BSE on r²SCAN run on nitrogen trifluoride in R3m, No. 160 finished: linear dichroism at the F 1s absorption edge = 2.94 Mb, BSE core-exciton binding energy of the first F K-edge peak = 8.6 eV
BSE on r²SCAN run on trifluoramine oxide in R3m, No. 160 finished: linear dichroism at the F 1s absorption edge = 3.23 Mb, BSE core-exciton binding energy of the first F K-edge peak = 7.6 eV